r2SCAN predicts that Ba₃Bi₂Se₆ (C2/m) (spin-paired calculation) has a density of 5.71 g/cm³ and a cohesive energy of 3.77 eV/atom.

r2SCAN predicts that CuGe₂Zr₂ (C2/m) has a formation energy of -0.72 eV/atom.